According to r²SCAN, a random alloy of Ni3Pt0.75Al0.25 [Pm-3m] has a volume per atom of 11.7 Å³ per atom. At the r²SCAN level, the (01-12) surface of delafossite LuAgO2 [R-3m] (ending in O over LuAg) shows a change in distance of the outermost O atoms from the slab midplane on relaxation of -0.14 Å.